Calculated properties

Task: estimate the r2SCAN, of the electrons alone, at long wavelengths result for Ag2CdGeSe4 [Pc].
Answer: refractive index anisotropy (Δn) 0.025 and optical refractive index 2.818

Q: What does DFT-r2SCAN give for CoNiZr2 [Fm-3m]?
A: The bulk modulus B is 136 GPa.

Q: What does DFT-HSE06 give for AgInGeSe4 [I-4]?
A: The HSE06 Fermi surface complexity factor for electrons is 0.9, the HSE06 electron effective mass along the lightest direction is 0.17 m₀, the HSE06 electron effective mass along the heaviest direction is 0.19 m₀, the minimum vertical separation between the two lowest conduction bands near the CBM (HSE06) is 1.5 eV, the assured electron complexity factor (HSE06) is 0.9 and the assured electron density-of-states effective mass (HSE06) is 0.17 m₀.

Task: estimate the r2SCAN+rVV10 result for Be2CuGaTe4 [I-42m].
Answer: shear modulus of elasticity 34 GPa and elastic modulus 86 GPa

Q: What does strained cells' stresses (r2SCAN+rVV10) give for Ag2BaS4Sn [I222]?
A: The longitudinal modulus M passed to AMSET is 67 GPa.

Q: What does r2SCAN+rVV10 give for AsBePSn [Cc]?
A: The E_form is -0.28 eV per atom.

Task: estimate the DFT-r2SCAN result for InSb2Te4 [R-3m].
Answer: spin polarization of the current (negative for minority spin) 0.00 %, minimum directional plasma frequency 3.39 eV, maximum plasma frequency over all directions 3.91 eV, ρ × λ 22.0 10⁻¹⁶ Ω m², product of bulk resistivity and mean free path along the most favourable axis 19.0 10⁻¹⁶ Ω m² and resistivity scaling figure of merit ρ0 × λ (worst axis) 23.9 10⁻¹⁶ Ω m²

Q: What does r2SCAN, with independent particles give for Ir2OY6 [P2_1/c]?
A: The Im(ñ) of the film at 365 nm is 2.22 and the thin-film refractive index (n) at λ = 365 nm is 2.10.